crystal; symmetry; theory; single-crystal elastic constant C11 [GPa]; single-crystal elastic constant C12 [GPa]; single-crystal elastic constant C13 [GPa]; single-crystal elastic constant C22 [GPa]; single-crystal elastic constant C23 [GPa]; single-crystal elastic constant C33 [GPa]
Sr2Mg2Pd; C2/c; DFT (r2SCAN); 40.6; 16.9; 24.4; 52.5; 21.3; 49.8
monoclinic Ca3Ga2Ge2; #12; DFT (r2SCAN); 97.7; 21.4; 28.8; 108; 24.2; 105